Task: estimate the B2GP-PLYP-D3(BJ)//ωB97X-D3(BJ) result for gaseous RuF3 (name: ruthenium trifluoride) (remark: not checked against measurements; spin-contaminated).
Answer: vertical electron affinity 2.48 eV

Q: What does HISS give for an undercoordinated Si atom (two bonds to O, one to Si, one dangling) near the boundary between SiO$_{2}$ and the (110) surface of Si$_{0.75}$Ge$_{0.25}$ strained to a Si substrate (1.4 Å into the amorphous SiO2 from interface 1, total charge 0, reaction: Si• + NH3 → Si-NH2 + H) (remark: one path at one site in one model; the released atom ends up bonded, not free; an end point may not be fully relaxed; the path dips below its end; not checked against measurements)?
A: The reaction energy (final less initial state) is -0.42 eV.

Q: What does a collision-limit estimate on ωB97M-V//PBE0-D3(BJ) give for the gas-phase reaction HfCp2(NMe2)2 → HfCp2(NMe2) + NMe2 (remark: not checked against measurements)?
A: The log10 of an upper bound on the high-pressure rate constant in s⁻¹ (200 °C) is -14.1, the log10 of an upper bound on the high-pressure rate constant in s⁻¹ (300 °C) is -8.2 and the log10 of an upper bound on the high-pressure rate constant in s⁻¹ (400 °C) is -4.0.

Q: What does r2SCAN+rVV10 give for orthorhombic Pca21 ZrO$_{2}$ in which Al takes 12.5% of the metal sites by filling one adjacent metal plane after another normal to the a axis and 3.12% of the O atoms are removed to balance the charge (stress-free, Zr28Al4O62 cell) (remark: the polar phase is strongly distorted; linear only in small fields)?
A: The mean static permittivity (at fixed strain) is 32.6, the static permittivity along the long axis a (at fixed strain) is 20.0, the static permittivity along b (at fixed strain) is 29.8 and the static permittivity along the polar axis c (at fixed strain) is 48.0.